GeSi3 (space group P-4m2), interstitial B, an ordered alloy by r2SCAN meta-GGA (remark: this charge state isn't settled) => distance from the B atom to its nearest neighbour, Si (charge -1) 1.98 Å
β-silicon carbide, B substitutional on C by HSE06 hybrid DFT => distance from the B atom to its nearest neighbour, Si (charge +1) 1.95 Å, displacement of the B atom from the lattice site (charge +1) 0.06 Å, distance from the B atom to its nearest neighbour, Si (charge 0) 1.93 Å, displacement of the B atom from the lattice site (charge 0) 0.06 Å